First-principles data

compound, symmetry, system, functional, remark, net spin moment of the cell [μB], largest spin moment on one atom [μB]
KMgCl3, P4/mbm, "neutral missing chlorine atom (V_Cl) (2-fold site), 40-atom cell", TASK, -, 1, 0.033
SrRuAlO6, P312, "neutral strontium self-interstitial (Sr_i), 27-atom cell", Hartree-Fock, -, 5, 2.275
Hf5SSe9, P3m1, "neutral Cu interstitial, 60-atom cell", vdW-DF-cx, doubtful, 0.017, 0.003
ferroelectric LiNbO3, -, "hafnium incorporated on the lithium sublattice (Hf_Li), 1 in 8", r2SCAN, -, 3, 0.261